We ran RPBE on ordered In1.5Al0.5O3 in R3 (remark: doubtful) and found that its hole effective mass (harmonic mean over directions) is 1.732 mₑ.

We ran PBE on GeSnZr2O6 in P4/mmm (at 4 GPa) and found that its calculated electronic band gap is 1.6 eV.